DFT results

Compound & System & Method & Remark & ¹⁷O C_Q [MHz] \\
\hline
a-InGaZnO$_4$ obtained at a quenching rate of 3 K ps⁻¹ & O atom (bonded to 2 In and 3 Zn; to 2 In and 2 Zn without the defect; 3.75 Å from the defect) at interstitial H (charge +1; as a hydroxyl; nearest metals Zn at 2.4 Å, Zn at 2.5 Å, In at 2.6 Å, Ga at 2.9 Å and In at 3.0 Å) & HSE06 on r2SCAN geometries & such values missed their lab check; a learned potential made the glass; includes a lasting rearrangement of the glass & 2.53 \\